Computed values

a-Si:H (10% H, H₁₂Si₁₀₈ cell), reaction Si-Si + HBr → Si-Br + H-Si of one molecule with one Si-Si bond, at one 2.43 Å bond picked for a low product, with the attacked Si bonded to 4 Si, and the leaving Si to 4 Si at angles of 62°, 91° and 119° to the bond, in the product; r2SCAN+rVV10 (remark: a learned potential made the glass; the molecule falls apart with no barrier); distance from the attacked Si to the leaving Si 3.48 Å; distance from the attacked Si to the molecule's Br 2.26 Å; distance from the molecule's Br to the transferred H 5.74 Å; distance from the leaving Si to the transferred H 1.50 Å